crystal, symmetry, theory, result
Pd2AgSn, Fm-3m, r2SCAN meta-GGA, 4d-projected electron count per Pd site in the occupied bands 9.4; centre of gravity of the occupied Pd 4d states with respect to the Fermi energy -3.07 eV; 4d-projected electron count per Ag site in the occupied bands 9.8; centre of gravity of the occupied Ag 4d states with respect to the Fermi energy -4.87 eV; 5s-projected electron count per Sn site in the occupied bands 1.4; centre of gravity of the occupied Sn 5s states with respect to the Fermi energy -8.20 eV
MnCrV4O12, P1, r²SCAN+U, m* of holes at 12° from the c-axis 1.4 m0; mh at 18° to the (100) plane normal 4.0 m0